Computed values

| formula | case | method | remark | activation barrier from the adsorbed state [eV] |
|---|---|---|---|---|
| amorphous HfO2 with 6.7 F per nm² | reaction MoO2Cl2 → MoO2Cl* + Cl* (with one of the surface's O pulled off it and onto the Mo in the product's settled form), 1.19 nm² cell | optB88-vdW//r2SCAN+rVV10 | r2SCAN+rVV10 missed its lab check on barriers; includes a rearrangement of the surface; one patch of a glass that a learned potential made; the slab has a lower form | 0.53 |